Calculated properties

Calculations on ordered Li2S0.5Se0.5 [R-3m, no. 166] with DFT-PBE yield an elastic Debye temperature of 457.3 K.